| Formula | Method | Remark | Result |
|---|---|---|---|
| a single Pt adatom on Al(111) under 3% of biaxial compression | transition-state theory on r²SCAN+rVV10 | not checked against measurements | rate per path of hopping in the easiest direction (25 °C) 2.8e+10 s⁻¹; rate per path of hopping in the easiest direction (100 °C) 6.8e+10 s⁻¹ |
| a single Co adatom on Ta(110) under 3% of biaxial compression | transition-state theory on PBEsol with r²SCAN+rVV10's prefactor | not checked against measurements; functionals disagree on its spin | rate per path of hopping in the easiest direction (25 °C) 4500 s⁻¹; rate per path of hopping in the easiest direction (100 °C) 260000 s⁻¹; rate per path of hopping in the easiest direction (250 °C) 2.6e+07 s⁻¹; rate per path of hopping in the easiest direction (400 °C) 3.3e+08 s⁻¹ |
| single Ir adatom on 1L-MoSe$_{2}$ | transition-state theory on HSE06//r²SCAN+rVV10 with r²SCAN+rVV10's prefactor | the same calculation in r2SCAN+rVV10 missed its lab check on barriers | rate per path of hopping in the easiest direction (25 °C) 3.7e-06 s⁻¹; rate per path of hopping in the easiest direction (100 °C) 0.018 s⁻¹; rate per path of hopping in the easiest direction (250 °C) 290 s⁻¹; rate per path of hopping in the easiest direction (400 °C) 63000 s⁻¹ |
| lone F ad-atom directly on GaAs(110), with no layer in between | transition-state theory on HSE06//r²SCAN+rVV10 with r²SCAN+rVV10's prefactor | the same calculation in r2SCAN+rVV10 missed its lab check on barriers; the program warned about an electronic state; the prefactor is assumed, and may be tenfold off | rate per path of hopping in the easiest direction (25 °C) 1.6e-05 s⁻¹; rate per path of hopping in the easiest direction (100 °C) 0.059 s⁻¹; rate per path of hopping in the easiest direction (250 °C) 680 s⁻¹; rate per path of hopping in the easiest direction (400 °C) 120000 s⁻¹ |
| single silicon atom on the (110) face of silver | transition-state theory on PBEsol with r²SCAN+rVV10's prefactor | the same calculation in r2SCAN+rVV10 missed its lab check on barriers | rate per path of hopping in the easiest direction (25 °C) 1.7e+07 s⁻¹; rate per path of hopping in the easiest direction (100 °C) 2e+08 s⁻¹; rate per path of hopping in the easiest direction (250 °C) 3.3e+09 s⁻¹; rate per path of hopping in the easiest direction (400 °C) 1.6e+10 s⁻¹ |
| single osmium atom on the (110) face of molybdenum | transition-state theory on PBEsol with r²SCAN+rVV10's prefactor | the same calculation in r2SCAN+rVV10 missed its lab check on barriers | rate per path of hopping in the easiest direction (25 °C) 0.0026 s⁻¹; rate per path of hopping in the easiest direction (100 °C) 2.3 s⁻¹; rate per path of hopping in the easiest direction (250 °C) 5500 s⁻¹; rate per path of hopping in the easiest direction (400 °C) 400000 s⁻¹ |
| single hydrogen atom on the (110) face of iridium | transition-state theory on r²SCAN+rVV10 with PBEsol's prefactor | this method missed its lab check on barriers; the program warned about an electronic state; the slab's magnetism may be an artefact; only a scale, as the barrier is under 3 kT | rate per path of hopping in the easiest direction (250 °C) 1e+12 s⁻¹; rate per path of hopping in the easiest direction (400 °C) 2.1e+12 s⁻¹ |
| single Mo adatom on 1 ML pseudomorphic Ru/Pt(111) | transition-state theory on PBEsol | not checked against measurements; the added element's arrangement is assumed | rate per path of hopping in the easiest direction (25 °C) 400000 s⁻¹; rate per path of hopping in the easiest direction (100 °C) 9.2e+06 s⁻¹; rate per path of hopping in the easiest direction (250 °C) 3.3e+08 s⁻¹; rate per path of hopping in the easiest direction (400 °C) 2.4e+09 s⁻¹ |
| a single Zr adatom on Rh(110) | transition-state theory on r²SCAN+rVV10 with PBEsol's prefactor | this method missed its lab check on barriers; the adatom is metastable, as it's lower once it enters or rearranges the surface; the slab's magnetism may be an artefact | rate per path of hopping in the easiest direction (25 °C) 1e+09 s⁻¹; rate per path of hopping in the easiest direction (100 °C) 4.3e+09 s⁻¹; rate per path of hopping in the easiest direction (250 °C) 2.3e+10 s⁻¹; rate per path of hopping in the easiest direction (400 °C) 5.7e+10 s⁻¹ |
| isolated Ir atom on a graphene sheet under 3% in-plane biaxial tensile strain | transition-state theory on PBEsol with r²SCAN+rVV10's prefactor | the same calculation in r2SCAN+rVV10 missed its lab check on barriers | rate per path of hopping in the easiest direction (25 °C) 1.1e+09 s⁻¹; rate per path of hopping in the easiest direction (100 °C) 4.5e+09 s⁻¹; rate per path of hopping in the easiest direction (250 °C) 2.2e+10 s⁻¹; rate per path of hopping in the easiest direction (400 °C) 5.2e+10 s⁻¹ |
| lone Au ad-atom directly on NiAl(110), with no layer in between | transition-state theory on RPBE with r²SCAN+rVV10's prefactor | the same calculation in r2SCAN+rVV10 missed its lab check on barriers | rate per path of hopping in the easiest direction (25 °C) 1.3e+08 s⁻¹; rate per path of hopping in the easiest direction (100 °C) 7.9e+08 s⁻¹; rate per path of hopping in the easiest direction (250 °C) 6.5e+09 s⁻¹; rate per path of hopping in the easiest direction (400 °C) 2.1e+10 s⁻¹ |
| a single Bi adatom on monolayer WS2 | transition-state theory on PBEsol | the same calculation in r2SCAN+rVV10 missed its lab check on barriers; a closer site of lower spin may have been missed; the prefactor is assumed, and may be tenfold off; only a scale, as the barrier is under 3 kT | rate per path of hopping in the easiest direction (25 °C) 1.5e+12 s⁻¹; rate per path of hopping in the easiest direction (100 °C) 2.5e+12 s⁻¹; rate per path of hopping in the easiest direction (250 °C) 4.9e+12 s⁻¹; rate per path of hopping in the easiest direction (400 °C) 7.5e+12 s⁻¹ |
| single vanadium atom on the (100) face of nickel | transition-state theory on r²SCAN+rVV10 with RPBE's prefactor | this method missed its lab check on barriers; functionals disagree on its spin | rate per path of hopping in the easiest direction (25 °C) 1800 s⁻¹; rate per path of hopping in the easiest direction (100 °C) 140000 s⁻¹; rate per path of hopping in the easiest direction (250 °C) 1.8e+07 s⁻¹; rate per path of hopping in the easiest direction (400 °C) 2.8e+08 s⁻¹ |
| a single Ti adatom on Au(111) under 1.5% of biaxial tension | transition-state theory on r²SCAN+rVV10 | not checked against measurements; only a scale, as the barrier is under 3 kT | rate per path of hopping in the easiest direction (25 °C) 5e+11 s⁻¹; rate per path of hopping in the easiest direction (100 °C) 7.4e+11 s⁻¹; rate per path of hopping in the easiest direction (250 °C) 1.2e+12 s⁻¹; rate per path of hopping in the easiest direction (400 °C) 1.5e+12 s⁻¹ |
| single tin atom on the (111) face of palladium | transition-state theory on RPBE with PBEsol's prefactor | the same calculation in r2SCAN+rVV10 missed its lab check on barriers; the slab's magnetism may be an artefact | rate per path of hopping in the easiest direction (25 °C) 1.5e+10 s⁻¹; rate per path of hopping in the easiest direction (100 °C) 3.9e+10 s⁻¹ |
| single antimony atom on the (100) face of tungsten | transition-state theory on RPBE with r²SCAN+rVV10's prefactor | the same calculation in r2SCAN+rVV10 missed its lab check on barriers | rate per path of hopping in the easiest direction (25 °C) 1e-05 s⁻¹; rate per path of hopping in the easiest direction (100 °C) 0.034 s⁻¹; rate per path of hopping in the easiest direction (250 °C) 370 s⁻¹; rate per path of hopping in the easiest direction (400 °C) 63000 s⁻¹ |
| a single Cl adatom on Hf(0001) | transition-state theory on RPBE with PBEsol's prefactor | the same calculation in r2SCAN+rVV10 missed its lab check on barriers; the program warned about an electronic state; the slab's magnetism may be an artefact | rate per path of hopping in the easiest direction (25 °C) 1.5e+09 s⁻¹; rate per path of hopping in the easiest direction (100 °C) 6.9e+09 s⁻¹; rate per path of hopping in the easiest direction (250 °C) 3.8e+10 s⁻¹; rate per path of hopping in the easiest direction (400 °C) 9.9e+10 s⁻¹ |
| single gold atom on the (110) face of copper | transition-state theory on RPBE with r²SCAN+rVV10's prefactor | the same calculation in r2SCAN+rVV10 missed its lab check on barriers | rate per path of hopping in the easiest direction (25 °C) 2.8e+06 s⁻¹; rate per path of hopping in the easiest direction (100 °C) 3.9e+07 s⁻¹; rate per path of hopping in the easiest direction (250 °C) 8.1e+08 s⁻¹; rate per path of hopping in the easiest direction (400 °C) 4.3e+09 s⁻¹ |
| a single Ru adatom on Ti(0001) under 3% of biaxial compression | transition-state theory on RPBE with PBEsol's prefactor | not checked against measurements; probably depends on the cell's size; the clean slab's structure differs between functionals | rate per path of hopping in the easiest direction (25 °C) 2.5e+07 s⁻¹; rate per path of hopping in the easiest direction (100 °C) 2.5e+08 s⁻¹; rate per path of hopping in the easiest direction (250 °C) 3.5e+09 s⁻¹; rate per path of hopping in the easiest direction (400 °C) 1.5e+10 s⁻¹ |
| a single Na adatom on Si(111), with one Cl on each top Si atom | transition-state theory on rev-vdW-DF2 with r²SCAN+rVV10's prefactor | the same calculation in r2SCAN+rVV10 missed its lab check on barriers; only a scale, as the barrier is under 3 kT | rate per path of hopping in the easiest direction (400 °C) 2.9e+11 s⁻¹ |
| a single Pb adatom on TiN(111), with a full layer of O in the places of the next N | transition-state theory on RPBE with r²SCAN+rVV10's prefactor | the same calculation in r2SCAN+rVV10 missed its lab check on barriers; an idealized termination | rate per path of hopping in the easiest direction (25 °C) 7.9e+07 s⁻¹; rate per path of hopping in the easiest direction (100 °C) 5.8e+08 s⁻¹; rate per path of hopping in the easiest direction (250 °C) 5.6e+09 s⁻¹; rate per path of hopping in the easiest direction (400 °C) 2e+10 s⁻¹ |
| isolated Ru adatom on Ru(0001) with 0.25 ML I | transition-state theory on r²SCAN+rVV10 | not checked against measurements; the search for paths was incomplete; functionals disagree on its spin; the slab's magnetism may be an artefact; the added element's arrangement is assumed | rate per path of hopping in the easiest direction (25 °C) 36000 s⁻¹; rate per path of hopping in the easiest direction (100 °C) 1.4e+06 s⁻¹; rate per path of hopping in the easiest direction (250 °C) 8.6e+07 s⁻¹; rate per path of hopping in the easiest direction (400 °C) 8.5e+08 s⁻¹ |